Computed values

We ran MACE-MPA-0 (machine-learned potential) on YIn3As2Br6 (space group Fmmm) (remark: doubtful: the cell and its end members may not have kept one structure) and found that its enthalpy of mixing ΔH_mix from the P4/mmm end members Y2AsBr3 and In2AsBr3 is -7.729 meV per atom.